Simulation summary

[ωB97X-D3(BJ)] reactant complex (RC) of the protolysis Ti(NH₂)₃I(g) + NH₃(g) → Ti(NH₂)₄(g) + HI(g), multiplicity: singlet: H-I internuclear distance for the bond formed in going from reactants to products = 3.11 angstrom, Mayer bond order (MBO) of the H–I bond created during the reaction = 0.00